We ran DFT (PBE) on a trigonal InAlNSb(11-20) slab (P3m1) (5.9 Å thin film) (remark: doubtful) and found that its DOS within ~0.2 eV of EF is 0.102 states/eV per atom.
When a tetragonal HfZrZn₂(110) slab (P4mm) (8.7 Å thin film) is calculated with PW91, the DOS within ~0.2 eV of EF is 0.874 states/eV per atom.
When a delta-TiN(001) slab (6.3 Å thin film) is calculated with DFT (r2SCAN), the DOS within ~0.2 eV of EF is 0.365 states/eV per atom.
We ran DFT-LDA on the (010) surface of VCrAs2 (Pmc21) (6.2 Å film) and found that its DOS within ~0.2 eV of EF is 0.903 states/eV per atom.
We ran DFT (PBE) on MoAlB MAB phase and found that its DOS within ~0.2 eV of EF is 0.229 states/eV per atom.
When an orthorhombic TaNb₂CN₂(001) slab (Immm) (9.5 Å thin film) is calculated with DFT (PBE) (remark: doubtful), the DOS within ~0.2 eV of EF is 0.560 states/eV per atom.
We ran vdW-DF2 on a tetragonal TaNiAl₂(100) slab (I-4m2) (3.8 Å thin film) (remark: doubtful) and found that its DOS within ~0.2 eV of EF is 0.595 states/eV per atom.
When a rhombohedral CdSnAs₂(11-20) slab (R-3m) (6.0 Å thin film) is calculated with DFT-LDA, the DOS within ~0.2 eV of EF is 0.780 states/eV per atom.
We ran PBE+D3(BJ) on the (001) face of cuprostibite (Cu₂Sb) (12.3 Å thin film) (remark: doubtful) and found that its DOS within ~0.2 eV of EF is 0.402 states/eV per atom.
We ran SCAN on bcc W and found that its DOS within ~0.2 eV of EF is 0.403 states/eV per atom and its average Fermi velocity is 9.014 10⁵ m/s.
When the (010) surface of Ta2Mo3 (Fmmm) (9.2 Å film) is calculated with LDA (VWN) (remark: doubtful), the DOS within ~0.2 eV of EF is 0.768 states/eV per atom.
When a nanosheet of rhombohedral PbSnSe₂Te (R3m) (2 monolayers) is calculated with r2SCAN+rVV10, the DOS within ~0.2 eV of EF is 0.292 states/eV per atom.
When a hexagonal MoP(11-20) slab (P-6m2) (9.6 Å thin film) is calculated with DFT (PBEsol), the DOS within ~0.2 eV of EF is 0.892 states/eV per atom.
We ran DFT (PBE) on a tetragonal ZrTiC₂(110) slab (P4/mmm) (4.5 Å thin film) (remark: doubtful) and found that its DOS within ~0.2 eV of EF is 0.085 states/eV per atom.
We ran r2SCAN+rVV10 on a rhombohedral NaMoSO(11-20) slab (R3m) (7.6 Å thin film) (remark: doubtful: the cells may differ in a second way, such as a distortion that only some of them made, so their differences needn't come from the stated change) and found that its DOS within ~0.2 eV of EF is 0.309 states/eV per atom.
We ran MS2 on a hcp Lu(0001) slab (16.4 Å thin film) and found that its DOS within ~0.2 eV of EF is 2.108 states/eV per atom.